Computed values

Formula  Symmetry  Case  Method  Remark  Result
ZnP2S6  #15  cobalt on the zinc site (Co_Zn), in the growth regime where the defect forms most readily  r2SCAN with HSE06 band edges  further charges may be stable  energy of formation for net charge +1 with the electron chemical potential at the VBM -0.20 eV; energy of formation for net charge 0 with the electron chemical potential at the VBM 0.26 eV; energy of formation for net charge -1 with the electron chemical potential at the VBM 2.41 eV; energy of formation for net charge -2 with the electron chemical potential at the VBM 4.78 eV; energy of formation for net charge -3 with the electron chemical potential at the VBM 7.04 eV
Ge3SeS2  #11  fluorine on the sulfur site (F_S), atomic position 2e: 0.95, 0.25, 0.61  hybrid DFT (HSE06)  -  (+1/−1) CTL above the VBM 0.55 eV; (+1/−1) CTL below the CBM 0.35 eV
β-Si3N4  P63/m  N on Si's site  hybrid DFT (HSE06)  -  (−2/−3) CTL above the VBM 3.91 eV; (−2/−3) CTL below the CBM 1.86 eV
K4Nb2Si8O23(110) surface  #2  terminated by O over K, KO, Si and O, from the bulk band edges  hybrid DFT (HSE06)  -  ionisation energy 7.56 eV